First-principles data

compound  space group  case  functional  result
PtRuNa4Sb4  C2/m  -  MACE-MPA-0 (machine-learned potential)  arithmetic mean of the Voigt and Reuss shear moduli 11.17 GPa; Hill-averaged Young's modulus 29.80 GPa; Hill-averaged Poisson ratio 0.333; polycrystalline longitudinal sound velocity 2.816 km/s; polycrystalline transverse sound velocity 1.408 km/s; Debye temperature from elastic constants 159.2 K
W3Mo3Co7  R3m  on the lattice of Nb3Mo3Co7  DFT-PBEsol  computed E_gap 0.0 eV
NiPd  R-3m  ε_biax = -0.75% in the (0001) plane  DFT-PBE  net magnetic moment μ 0.5 μ_B/atom
GeSb2SeTe3  Imm2  -  DFT (r2SCAN)  unit-cell edge length a 5.966 Å; b-axis length 6.043 Å; c-axis lattice parameter 12.25 Å; theoretical density 5.849 g/cm^3; mean NN distance 2.758 Å
ordered Ge0.5Si2.5N4  I-4  uniaxial [110] strain of -1%  DFT-PBEsol  c-axis lattice parameter 6.589 Å; theoretical density 3.919 g/cm^3; mean NN distance 1.747 Å; distance from germanium to the closest atom in its first coordination shell 1.831 Å; longest Ge–neighbour distance in the first coordination sphere 1.834 Å; mean lateral strain ε_lat 0.266 %
ordered Li4Si0.5Ge0.5O4  Amm2  uniaxial [010] strain of +1%  DFT-PBE  hole eff. mass (directional harmonic avg.) 2.832 m0; strain energy 0.331 meV atom⁻¹; uniaxial stress (tension positive) 1.407 GPa
TaPV2O10  P4  -  TPSS  computed minimum direct band gap 1.615 eV
Al2GaIn3N6  P3m1  -  HSE06@PBE  computed E_gap 1.2 eV